We ran r2SCAN+rVV10 on the reaction O-H* + MoF6 → O-MoF5* + HF (with that O pulled off the surface) on m-HfO2(-111) with surface hydroxyls present as bridging OH (2.3 nm⁻²) and terminal OH (2.3 nm⁻²) (1.31 nm² periodic slab model) (remark: this method missed its lab check on barriers; a lower path may exist; includes a rearrangement of the surface; the adsorbed and transition states count from slightly different forms of the surface; the adsorbed molecule has a nearly broken bond) and found that its activation barrier (from the adsorbed state) is 0.74 eV. When tricarbonyl(trimethylenemethane)ruthenium adsorbed on a full inhibitor layer of phenol (bound by phenol → C6H5O* + ½ H2; 2.5 per nm²) on bare ruthenium(0001) (1.57 nm² supercell, gas pressure 10 Pa) is calculated with transition-state theory on rev-vdW-DF2//r2SCAN+rVV10 (remark: not checked against measurements; with estimated vibrations), the log10 of the equilibrium fractional coverage by the intact molecule, ignoring reactions (250 °C) is -9.5. When dimethylbis(methylcyclopentadienyl)hafnium adsorbed on O-terminated TiN(111) with 1 ML O on the sites of the next N layer and H on 1/3 of the O atoms (1.62 nm² periodic slab model) is calculated with transition-state theory on rev-vdW-DF2//r2SCAN+rVV10 (remark: not checked against measurements), the Arrhenius activation energy of molecular desorption (250 °C) is 0.80 eV, the log10 of the rate constant of molecular desorption in s⁻¹ (150 °C) is 7.9, the log10 of the rate constant of molecular desorption in s⁻¹ (250 °C) is 9.8, the log10 of the rate constant of molecular desorption in s⁻¹ (350 °C) is 11.0 and the log10 of the rate constant of molecular desorption in s⁻¹ (450 °C) is 11.8. We ran HSE06-D3(BJ)//r2SCAN+rVV10 on the reaction O-H* + LaCp3 → O-La(C5H5)2* + CpH (LaCp3 = tris(cyclopentadienyl)lanthanum) at a full inhibitor layer of (dimethylamino)trimethylsilane (bound by SiMe3(NMe2) + H* → SiC3H9* + C2H7N; 2.8 per nm²) on amorphous SiO2 film surface with an areal OH density of 4.1/nm² (1.45 nm² periodic slab model) (remark: not checked against measurements; a spectator ligand has slipped on or left its metal; one patch of a glass that a learned potential made; the slab has a lower form) and found that its transition-state energy (relative to the separated reactants) is 2.20 eV, its shift of the transition-state energy by the inhibitor (inhibited less uninhibited surface, each at its best site) is 3.02 eV and its reaction energy (from the separated reactants to the adsorbed products) is 1.71 eV. We ran optB88-vdW//r2SCAN+rVV10 on trichloro(cyclopentadienyl)hafnium adsorbed on a full inhibitor layer of acetic acid (bound by AcOH → C2H3O2* + ½ H2; 6.7 per nm²), less one molecule per cell, on bare copper(111) (1.48 nm² periodic slab model) (remark: not checked against measurements; the adsorbed precursor has a lower state, perhaps behind a barrier) and found that its molecular adsorption energy (negative if bound) is -0.63 eV. When the reaction [C4H9S]* + Zr(NMe2)4 → NMe2* + [C4H9S]Zr(NMe2)3 (Zr(NMe2)4 = tetrakis(dimethylamido)zirconium) at a full inhibitor layer of butanethiol (bound by BuSH → C4H9S* + ½ H2; 6.1 per nm²), less one molecule per cell, on bare tungsten(110) (1.48 nm² supercell, gas pressure 10 Pa) is calculated with transition-state theory on r2SCAN+rVV10 (remark: not checked against measurements; from a constrained structure, not a true saddle; the reference layer relaxed to a lower form; with estimated vibrations), the log10 of the prefactor of the reaction from the adsorbed state in s⁻¹ (250 °C) is 8.0 and the log10 of the rate constant of the reaction from the adsorbed state in s⁻¹ (250 °C) is -39.0.